Simulation summary

A-La2O3, Co replacing La, charge -1, spin 3/2, about C3v symmetry, nucleus: La with 8 O at 2.35 to 3.24 Å, 5.32 Å from the atom with the most spin by PBEsol on HSE06 geometries (remark: hardly checked against measurements for such a metal; the isotropic part lacks core polarization) -> isotropic ¹³⁹La hyperfine coupling a 2.10 MHz, axial ¹³⁹La hyperfine coupling b (A∥ = a + 2b) 0.52 MHz